First-principles data

Task: estimate the rev-vdW-DF2//r2SCAN+rVV10 result for the etch step (*O)3Si(CH3) + O(g) → (*O)3Si(CH2•) + OH(g) (O• taking H) on OH-covered SiO₂ (101) surface (α-cristobalite model) with 4.9 (Si-O)3Si-OH groups per nm² (1.63 nm² supercell) (remark: r2SCAN+rVV10 missed its lab check on barriers; semilocal DFT tends to lower or remove radicals' barriers).
Answer: activation barrier (from the adsorbed state) 0.01 eV and transition-state energy (relative to the separated reactants) -0.32 eV

Q: What does PBEsol ΔSCF on r2SCAN+rVV10 geometries give for a C atom (bonded to 3 H and N; one of 8 alike) of intact adsorbed Zr(NMe2)4 on amorphous InGaZnO4 with 6.9 OH per nm² (coverage 0.86 per nm²) (remark: not checked against measurements; one small patch, and a learned potential made the glass; the surface is metastable, as it has a lower form; at best metastable, as a reacted form is lower)?
A: The core-level C 1s binding-energy shift (relative to C bonded to 3 H and N in gaseous Zr(NMe2)4) is -0.47 eV.